| Crystal | Space group | Method | Remark | Result |
|---|---|---|---|---|
| BeCsGdTe3 | No. 63 | r2SCAN meta-GGA | - | largest atomic magnetic moment 7.01 μB; saturation magnetization 0.00 T; FM stabilisation energy against the most favourable competing order -3 meV per magnetic atom |
| Ga2SbSc5 | No. 140 | r2SCAN meta-GGA | - | largest atomic magnetic moment 0.31 μB; saturation magnetization 0.14 T; spin polarization ratio at the Fermi energy (absolute value) 70 %; FM stabilisation energy against the most favourable competing order 9 meV per magnetic atom |
| Bi12In3O28Ti | No. 1 | r2SCAN meta-GGA | the magnetic order is undecided | largest atomic magnetic moment 0.20 μB; saturation magnetization 0.00 T; FM stabilisation energy against the most favourable competing order 0.0 meV per magnetic atom |
| Ge2KO9V3 | No. 194 | r²SCAN+U | - | largest atomic magnetic moment 1.49 μB; saturation magnetization 0.00 T; FM stabilisation energy against the most favourable competing order -4 meV per magnetic atom |
| Nb2MoO6 | P42/mnm | r²SCAN+rVV10 | - | largest atomic magnetic moment 1.03 μB; saturation magnetization 0.00 T; FM stabilisation energy against the most favourable competing order -71 meV per magnetic atom |
| O32VZr15 | No. 1 | r²SCAN0 | the magnetic order is undecided | largest atomic magnetic moment 0.85 μB; saturation magnetization 0.02 T |
| WMo2O8 | Cmmm | r²SCAN+rVV10 | the magnetic order is undecided | largest atomic magnetic moment 0.12 μB; saturation magnetization 0.05 T; spin polarization ratio at the Fermi energy (absolute value) 21 %; FM stabilisation energy against the most favourable competing order 3 meV per magnetic atom |
| C8N32Si15V | No. 1 | r2SCAN meta-GGA | the magnetic order is undecided | largest atomic magnetic moment 0.75 μB; saturation magnetization 0.02 T; FM stabilisation energy against the most favourable competing order 0.0 meV per magnetic atom |